Computed values

the reaction CCHCHC(C)O* → CCHCHCC* + O* on Ir(211) / harmonic transition-state theory on rev-vdW-DF2 (remark: this method missed its lab check on barriers; the barrier may be far too high, as the path may not begin at the reactant's lowest pose) / decadic logarithm of the forward rate coefficient in s⁻¹ at 200 °C -2.6 / decadic logarithm of the forward rate coefficient in s⁻¹ at 300 °C 0.2 / decadic logarithm of the forward rate coefficient in s⁻¹ at 400 °C 2.2 / log10 of the site-normalized backward rate constant in s⁻¹ at unit coverages, 300 °C -2.0
interstitial H in amorphous In-Ga oxide (In:Ga = 1:1), mean over samples / HISS + transition-state theory with r2SCAN prefactors (remark: a learned potential made the glass; the activation energy is too high, to judge by measurements) / Ea(D) of the defect (q = +1, 100–400 °C) 1.56 eV
HfO2 in the orthorhombic Pbcn structure with 3.12% Si substitution on the cation sublattice, zero pressure, one Hf31SiO64 SQS / r2SCAN+rVV10 (remark: not checked against measurements) / minimum pseudocubic lattice parameter 4.883 Å / intermediate pseudocubic lattice parameter 5.175 Å / longest pseudocubic lattice constant 5.682 Å
alpha-quartz SiO2 in P3221, Ce on Si's site, with the pure elements as reservoirs / rev-vdW-DF2 with HSE06 band edges (remark: not converged with the cell's size; not checked against measurements) / defect formation enthalpy with the Fermi energy at midgap 0.40 eV / most stable charge state with the Fermi level at midgap 0.00 e
amorphous phase of In-Ga-Zn-O with 1:3:6 cation stoichiometry, O atom (of a hydroxyl; neighbours Ga at 1.89 Å (which has 4 O), Zn at 2.06 Å (4 O); H at 0.965 Å; 0.97 Å from the defect) at interstitial H (charge +1; as a hydroxyl; nearest metals Ga at 2.4 Å, Zn at 2.6 Å, Zn at 2.7 Å, Zn at 2.8 Å and Ga at 3.2 Å) / LAK on r2SCAN geometries (remark: such values missed their lab check; a learned potential made the glass) / ¹⁷O QCC (C_Q) -7.40 MHz / ηQ 0.70
the gas-phase reaction As(vinyl)Cl2 → AsCl2 + vinyl / r2SCAN-D4//PBE0-D3(BJ) (remark: not checked against measurements) / bond dissociation enthalpy (BDE) at 298 K 270.5 kJ/mol
the gas-phase dissociative ionization e⁻ + GeF4(PMe3) → GeF3(PMe3)⁺ (as loosely held pieces) + F + 2 e⁻ / B2GP-PLYP-D3(BJ)//ωB97X-D3(BJ) (remark: not checked against measurements) / thermochemical threshold at 0 K 10.47 eV
the gas-phase ion-pair formation e⁻ + In(allyl) → In⁺ + allyl⁻ + e⁻ / CCSD(T)//ωB97X-D3(BJ) (remark: not checked against measurements; a structure keeps a stray imaginary mode) / thermochemical threshold at 0 K 7.19 eV
beta-Si3N4 in P63/m, C on N's site next to C on Si's site, charge +2, spin 1/2, on the N site with 3 Si at a mean 1.73 Å, about Cs symmetry, nucleus: C with 2 N at 1.36 Å and 1 C at 1.47 Å, part of the defect, 1.47 Å from the atom with the most spin / r2SCAN on HSE06 geometries (remark: in a test radical the isotropic part was over 25% off the all-electron value) / isotropic HFCC for ¹³C -35.1 MHz / dipolar part of the ¹³C hyperfine interaction, (A∥ − A_iso)/2 -1.72 MHz
amorphous phase of In-Ga-Zn-O with 3:1:1 cation stoichiometry, In atom (bonded to 6 O; 3.46 Å from the defect) at an O vacancy holding one H (charge -1; as H on metal; the missing O was bonded to 2 In and 2 Zn; nearest metals Ga at 1.6 Å, In at 1.6 Å, Zn at 2.1 Å, Ga at 3.2 Å and Zn at 3.4 Å) / r²SCAN (remark: not checked against measurements; a learned potential made the glass; it may ionize in a larger cell; metals trap two of the electrons, and in HSE06 such forms are almost never as stable as charge +1; without the cell's charged background, about 0.2 eV higher per unit of positive charge; with the core hole its sign may differ) / initial-state In 1s binding energy relative to the average for indium in the defect-free film 0.12 eV / initial-state contribution to the In 1s binding energy shift, referenced to the same atom with no defect present -0.09 eV
amorphous phase of In-Ga-Zn-O with 10:1:1 cation stoichiometry, H atom (of a hydroxyl; nearest O at 0.971 and 2.29 Å; its O has In at 2.23 Å (which has 6 O), In at 2.35 Å (6 O), In at 2.41 Å (6 O)) at interstitial H (charge +1; as a hydroxyl; nearest metals In at 2.5 Å, In at 2.6 Å, In at 2.6 Å, In at 2.9 Å and In at 3.1 Å) / LAK on r2SCAN geometries (remark: such values missed their lab check, which had only other elements; a learned potential made the glass) / ²H QCC (C_Q) 0.281 MHz / ηQ 0.04
θ-copper dialuminide in I4/mcm, niobium substitutional on aluminum (Nb_Al) / PBEsol (remark: not checked against measurements) / P_min, lowest principal value of the elastic dipole tensor Pij (P > 0 for expansion) -1.4 eV / middle principal value of the elastic dipole tensor Pij (positive = expands the crystal) 0.4 eV / maximum eigenvalue of the elastic dipole tensor Pij (positive = expansive) 1.2 eV
the reaction MoOCl4(g) + 2 HCHO(g) → Mo(s) + CO2(g) + CO(g) + 4 HCl(g) / rev-vdW-DF2 (remark: this method missed its lab check, putting depositions too far uphill) / reaction energy from total electronic energies 0.86 eV / Gibbs reaction energy at 200 °C, all gases at 1 bar each -1.24 eV / Gibbs reaction energy at 300 °C, all gases at 1 bar each -1.62 eV / Gibbs reaction energy at 400 °C, all gases at 1 bar each -2.01 eV
bixbyite indium oxide, aluminum substitutional on indium (Al_In), charge +1, spin 1/2, on the In site with 6 O at a mean 2.19 Å, about C2 symmetry, nucleus: In with 6 O at 2.13 to 2.25 Å, 4.21 Å from the atom with the most spin, mean of 2 alike / PBEsol on HSE06 geometries (remark: the isotropic part lacks core polarization) / indium-115 isotropic HFC constant -10.3 MHz / ¹¹⁵In anisotropic HF coupling A_aniso (A∥ = A_iso + 2A_aniso) 0.46 MHz
interstitial H2 molecule in a-InZnO with In:Zn = 1:2, averaged over sites lining the voids / DD-PBE0 + transition-state theory with r2SCAN prefactors (remark: a learned potential made the glass; not checked against measurements) / log10 of the lowest-barrier hop rate per second for H2 migration, charge 0, at 100 °C -2.9 / log10 of the lowest-barrier hop rate per second for H2 migration, charge 0, at 250 °C 1.5 / log10 of the lowest-barrier hop rate per second for H2 migration, charge 0, at 400 °C 3.9
the gas-phase reaction dmbd → CH3C(CH2)CCH2 + CH3, dmbd: 2,3-dimethylbutadiene / a collision-limit estimate on PBE0-D3(BJ) with Lindemann falloff (remark: not checked against measurements) / log10 of an upper bound on the rate constant in s⁻¹ at 300 °C, in 100 Pa of N2 -13.5
aqueous speciation reaction [TiOCl2(H2O)3] + Cl⁻ + H⁺ = [TiCl3(OH)(H2O)2] + H2O / r2SCAN-D4/SMD//B3LYP-D4 with 12 explicit outer waters (remark: not checked against measurements, and ωB97M-V/SMD's mean absolute error on binding constants is 1.8 log units) / log_10 K (25 °C) -3.3
the gas-phase reaction [AlH2(OEt)]2 → 2 AlH2(OEt) / PBE0-D3(BJ) (remark: not checked against measurements) / Δ_dissH(298 K) 247.7 kJ/mol / entropy change of the reaction at 298 K and 1 bar 200 J/(mol K)
disordered fcc Cu0.5Au0.5 alloy / r²SCAN / mean Bader charge of Cu 0.26 e / mean Bader charge of Au -0.26 e
face-centered cubic gold, complex of a single vacancy and silver at a substitutional site (V_Au–Ag_Au), in the lowest-lying minimum on its diffusion path / r²SCAN (remark: a rival form or path lies close; the same calculation in PBEsol missed its lab check) / P_min, lowest principal value of the elastic dipole tensor Pij (P > 0 for expansion) -7.9 eV / middle principal value of the elastic dipole tensor Pij (positive = expands the crystal) -7.9 eV / maximum eigenvalue of the elastic dipole tensor Pij (positive = expansive) -7.8 eV
the reaction NH2* + O* → NH* + OH* on Ru(0001) / harmonic transition-state theory on r2SCAN+rVV10//rev-vdW-DF2 (remark: the same calculation in rev-vdW-DF2 missed its lab check on barriers) / log10 of the forward reaction rate per site in s⁻¹ at unit coverages and 200 °C -0.1 / log10 of the forward reaction rate per site in s⁻¹ at unit coverages and 300 °C 2.2 / log10 of the forward reaction rate per site in s⁻¹ at unit coverages and 400 °C 3.9 / log10 of the site-normalized backward rate constant in s⁻¹ at unit coverages, 300 °C 2.0
gaseous NiCp(allyl), name: (allyl)(cyclopentadienyl)nickel / ωB97M-V//ωB97X-D3(BJ) / contribution of nickel 3d atomic orbitals to the molecular orbital holding the excess electron in the relaxed anion 50 % / contribution of carbon 2p atomic orbitals to the molecular orbital holding the excess electron in the relaxed anion 47 % / excess-electron orbital RMS radius (optimised anion) 1.9 Å
Si-Si scission by H2O(l) (Si model cluster: Si(OH)3-SiH3), neat H₂O, associative path, 4 added explicit H₂O / ωB97M-V/SMD//B3LYP-D4 (remark: this method missed its lab check) / gas-phase electronic energy component of the Gibbs free energy of activation at 25 °C 38.1 kJ/mol / continuum solvation component of the Gibbs free energy barrier at 25 °C -1.0 kJ/mol / ΔZPVE term in ΔG‡ (25 °C) 6.2 kJ/mol / thermal enthalpy correction to ΔG‡ (excluding ZPE) at 25 °C -3.4 kJ/mol / entropic barrier −TΔS‡ at 25 °C 52.9 kJ/mol
a shorted capacitor of polar (Pca21) Hf0.5Zr0.5O2 (111) between Ru(0001) electrodes, 6 cation planes thick, ordered alloy, hcp Ru strained to fit the film, abrupt single-domain model, polarization counted from cubic fluorite, with Nb in place of all the outermost cations and 1/2 O added for each outermost cation at its top interface, polarized away from the top interface / r2SCAN+rVV10 (remark: not checked against measurements) / polarization along the film normal for the mid-film structure at zero electric field, with respect to cubic fluorite 37.2 μC/cm² / electric displacement field at the center of the film 39.3 μC/cm² / out-of-plane strain ε33 at the film's midplane (reference: bulk at the same in-plane lattice) 0.0 % / average out-of-plane polar cation–anion displacement in the bulk 0.17 Å